| Compound | Symmetry | Theory | Remark | Energy of mixing ΔE_mix (reference states: YAgSe₂ and YAgTe₂, both in space group P4̄21m) [meV atom⁻¹] |
|---|---|---|---|---|
| monoclinic Y₂Ag₂TeSe₃ | Cm, monoclinic | DFT-HSE06 | doubtful: it includes the strain energy of another functional's geometry | 9.041 |
| orthorhombic YAgTeSe | Cmm2, orthorhombic | WC | doubtful: it includes the strain energy of another functional's geometry | 10.21 |